DFT results

| Compound | Symmetry | Theory | Result |
|---|---|---|---|
| calcite-type AlBO₃ | R3̄c, No. 167 | DFT (r2SCAN) | ρ 3.60 g/cm^3; cohesive energy E_c 6.62 eV atom⁻¹ |
| ZrVN | P4/nmm, No. 129 | DFT (r2SCAN) | ρ 6.78 g/cm^3; energy relative to the most stable decomposition products -54 meV/atom; cohesive energy E_c 6.41 eV atom⁻¹; density of states at the Fermi energy 0.35 per eV per atom |
| Y₅Ge₄Se₁₄ | P1̄, No. 2 | r²SCAN+rVV10 | ρ 4.86 g/cm^3; energy relative to the most stable decomposition products 76 meV/atom; cohesive energy E_c 4.54 eV atom⁻¹; density of states at the Fermi energy 0.54 per eV per atom |
| KNb₃Cl₈ | P3m1, No. 156 | r²SCAN+rVV10 | ρ 3.23 g/cm^3; energy relative to the most stable decomposition products 73 meV/atom; cohesive energy E_c 4.31 eV atom⁻¹ |